When Ca₂SnN (space group Cmcm) is calculated with r²SCAN, the average QTAIM charge of Ca is 1.38 e, the average QTAIM charge of Sn is -0.76 e and the average QTAIM charge of N is -2.00 e.

When Pd₂AgAu₃In₃ (space group P6̄2m) is calculated with r²SCAN, the average QTAIM charge of Pd is -0.39 e, the average QTAIM charge of Ag is 0.05 e, the average QTAIM charge of Au is -0.48 e and the average QTAIM charge of In is 0.72 e.

We ran r²SCAN on TiSnSe (space group P4/nmm) and found that its average QTAIM charge of Ti is 1.45 e, its average QTAIM charge of Sn is -0.39 e and its average QTAIM charge of Se is -1.06 e.

When FrPaO₃ (space group Pm3̄m) is calculated with r²SCAN, the average QTAIM charge of Fr is 0.84 e, the average QTAIM charge of Pa is 2.94 e and the average QTAIM charge of O is -1.26 e.

When NbVO₅ (space group P2₁/c) is calculated with r²SCAN, the average QTAIM charge of Nb is 2.96 e, the average QTAIM charge of V is 2.32 e and the average QTAIM charge of O is -1.06 e.

When K2EuP2S7 (space group C2) is calculated with r²SCAN+rVV10, the average QTAIM charge of K is 0.85 e, the average QTAIM charge of Eu is 1.77 e, the average QTAIM charge of P is 1.56 e and the average QTAIM charge of S is -0.94 e.

When Sr₂BiSbSe₅ (space group Cmc2₁) is calculated with r²SCAN+rVV10, the average QTAIM charge of Sr is 1.54 e, the average QTAIM charge of Bi is 1.14 e, the average QTAIM charge of Sb is 0.93 e and the average QTAIM charge of Se is -1.03 e.

We ran r²SCAN+rVV10 on BaAgScTe₂Se (space group Cmcm) and found that its average QTAIM charge of Ag is 0.10 e, its average QTAIM charge of Ba is 1.41 e, its average QTAIM charge of Sc is 1.75 e, its average QTAIM charge of Te is -1.07 e and its average QTAIM charge of Se is -1.11 e.